r2SCAN+rVV10 run on vitreous WO₃, reaction W-O + H2 → W-H + H-O of one molecule with one W-O bond, at one 2.02 Å bond picked as typical, with the attacked W bonded to 5 O, and the leaving O to 2 W at an angle of 170° to the bond, with the molecule beside it, before it reacts (remark: a learned potential made the glass; its cells are open ones, with large voids) finished: net charge on the attacked W by Bader partitioning = 2.90 e, leaving O Bader charge = -1.07 e, Bader effective charge of the attacking H atom from the molecule = 0.01 e, Bader charge on the transferred H atom = 0.00 e